Simulation summary

a-InGaZnO$_{4}$, Zn atom (with a share of the trapped electrons; neighbours O at 1.96, 1.97 and 1.97 Å; nearest metal In at 2.73 Å; 2.45 Å from the defect) at interstitial H (charge -1; as a hydroxyl; nearest metals Zn at 2.4 Å, Zn at 2.6 Å, In at 2.8 Å, In at 2.8 Å and In at 2.9 Å) by LAK ΔSCF on r²SCAN geometries (remark: not checked against measurements; a learned potential made the glass; it may ionize in a larger cell; metals trap two of the electrons, and in HSE06 such forms are almost never as stable as charge +1; without the cell's charged background, about 0.2 eV higher per unit of positive charge) -> Zn 2p chemical shift in binding energy, referenced to the average of all Zn sites in the defect-free film -0.81 eV
(10-14) surface of MgCl$_{2}$, top Mg atom (originally bonded to 5 Cl) carrying 1 Me2amd (the surface has 1 Cl fewer; Me2amd = N,N'-dimethylacetamidinate), periodic surface cell, 1.56 nm² in area by r²SCAN+rVV10 -> Bader net atomic charge (NAC) of Mg 1.74 e, total Bader charge on the ligands -0.83 e, outward atomic displacement of Mg 0.41 Å, shortest bond length between the Mg atom and the surface 2.48 Å, number of surface bonds retained by the Mg atom 4
beta-lithium aluminide in Fd-3m, DFT-r2SCAN optimised crystal structure by LAK + Boltzmann transport with a constant relaxation time (remark: the same calculation in r2SCAN missed its lab check on Hall coefficients for a constant mean free path; the mean Hall coefficient's sign depends on the scattering that is assumed) -> ordinary Hall effect (OHE) coefficient at 295 K (weak field, negative for electrons) 52.4 ×10⁻¹⁰ m³/C
Re$_{3}$As$_{7}$ in Im-3m, DFT-r2SCAN optimised crystal structure by HSE06 + Boltzmann transport with a constant relaxation time (remark: the same calculation in r2SCAN missed its lab check on Hall coefficients for a constant mean free path; the mean Hall coefficient's sign depends on the scattering that is assumed) -> ordinary Hall effect (OHE) coefficient at 295 K (weak field, negative for electrons) 96.1 ×10⁻¹⁰ m³/C
hydroxylated (101) surface of α-cristobalite SiO$_{2}$, 4.9 OH nm⁻², all single silanols, reaction O-SiCl3* + H2O → O-SiCl2(OH)* + HCl (co-reactant's ligand exchange; following O-H* + SiCl4 → O-SiCl3* + HCl; the grafted Si is bonded to one O of the surface), slab model with a 1.63 nm² lateral cell by r²SCAN+rVV10 (remark: this method missed its lab check on barriers; a higher saddle may lie on the way) -> activation barrier relative to the adsorbed state 0.68 eV, TS energy vs. separated reactants -0.06 eV, reverse barrier from the adsorbed products 0.81 eV
bare TiN(100) slab, (2,4-dimethylpentadienyl)(ethylcyclopentadienyl)ruthenium adsorbed on a full inhibitor layer of butylphosphonic acid (bound by BuPO3H2 → PC4H10O3* + ½ H2; 5.6 per nm²), 1.78 nm² of surface per supercell by transition-state theory on optB88-vdW//r²SCAN+rVV10 (remark: not checked against measurements; its electronic state is in doubt; with estimated vibrations) -> base-10 logarithm of the rate constant for desorption of the intact molecule in s⁻¹ at 150 °C 12.9
tetragonal (P42/nmc) ZrO2 with Fe on 18.8% of the cation sites and compensating vacancies on 4.69% of the O sites, stress-free, one quasi-random Zr26Fe6O61 cell by LDA (remark: the same calculation in r2SCAN+rVV10 missed its lab check; the gap is narrow, which makes responses unsure) -> tr(ε^S)/3 (static, relative) 36.1, smallest principal component of the clamped static dielectric tensor 24.7, intermediate principal low-frequency dielectric constant at constant strain, ionic plus electronic 38.2, highest principal static relative permittivity at constant strain 45.5
gaseous SiMe3(iBu), name: isobutyltrimethylsilane by ωB97M-V//ωB97X-D3(BJ) -> C 2p character of the vertically ionized orbital 71 %, Si 3p character of the vertically ionized orbital 14 %, H 1s character of the vertically ionized orbital 11 %, rms radius of the hole orbital for vertical ionization 2.1 Å
rutile TiO$_{2}$ supercell (16 formula units) containing 1 oxygen vacancy and 2 Al substituting for Ti, lowest arrangement found, (100) film at -1% biaxial strain, space group Cm, the ideal rutile cell's axes by PBEsol (remark: the same calculation in PBEsol on the r2SCAN+rVV10 structure missed its lab check; the rutile cell can't hold a distortion that may lower it) -> optical relative permittivity parallel to a 6.22, relative permittivity at optical frequencies for E ∥ b 6.09, optical dielectric constant along the c axis 7.64
Si(100)-(2×1) with two H atoms per dimer, one at each end, Hf atom (in Br3Hf; bonded to 3 Br, and to Si of the surface) of the adsorbed product of the step Si-H* + HfBr4 → Si-HfBr3* + HBr, coverage 0.85 × 10¹⁴ cm⁻² by PBEsol ΔSCF on r²SCAN+rVV10 geometries (remark: its lab check passed, but had no case like this; its calibration, in a metal, may not carry over; the product may have lower forms; less sure, as electrons probably drifted into a level that the hole pulls down; less sure for a transition metal in a compound) -> Hf 4f7/2 binding energy (referenced to the vacuum level of the adsorbate-free surface, calibrated to one measured line) 21.22 eV
W(110) (clean surface), reaction HfCp(NMe2)3 → C11H22HfN3* + H* (by C-H scission; HfCp(NMe2)3 = (cyclopentadienyl)tris(dimethylamido)hafnium) at a full inhibitor layer of HCOOH (bound by HCOOH → CHO2* + ½ H2; 7.4 per nm²), 1.48 nm² of surface per supercell by optB88-vdW//r²SCAN+rVV10 (remark: not checked against measurements; the inhibitors move aside, over an unknown barrier) -> apparent activation energy relative to the separated reactants 0.25 eV, activation energy from the adsorbed state 1.24 eV, change in transition-state energy on inhibition, inhibited minus uninhibited, most favourable site on each surface 2.77 eV, E(adsorbed products) − E(separated reactants) -0.27 eV
zinc oxide, (H$_{\mathrm{i}}$–H$_{\mathrm{i}}$) defect complex, in the q = 0 charge state by r2SCAN (remark: such values missed their lab check, which had only other elements) -> initial-state Zn 2p core-level binding-energy shift relative to the perfect crystal, averaged over 3 atoms 2.1 Å from the defect center 0.18 eV, initial-state Zn 2p core-level binding-energy shift relative to the perfect crystal, averaged over 3 atoms 2.6 Å from the defect center 0.12 eV, initial-state Zn 2p core-level binding-energy shift relative to the perfect crystal, averaged over 2 atoms 3.9 Å from the defect center -0.04 eV